Within DFT (PBEsol), a freestanding 0.79-nm-thick (0001)-oriented thin film of hexagonal Co in P63/mmc (4 atomic layers, with 9.6 F atoms/nm² adsorbed in an ordered layer on the top face) is found to have a F height above the topmost atom of the film of 1.36 Å and a shortest F–Co adsorbate–substrate distance of 1.97 Å.

Within DFT (r2SCAN), a freestanding 1.24-nm-thick (010)-oriented thin film of orthorhombic TiSi2 (titanium silicide) in Fddd (with a the shortest axis and c the longest, 18 atomic layers, both faces Si-terminated and cut 0.72 Å above the next Ti layer, with 4.9 F atoms/nm² adsorbed in an ordered layer on the top face) is found to have a F height above the topmost atom of the film of 1.37 Å and a shortest F–Ti adsorbate–substrate distance of 1.80 Å.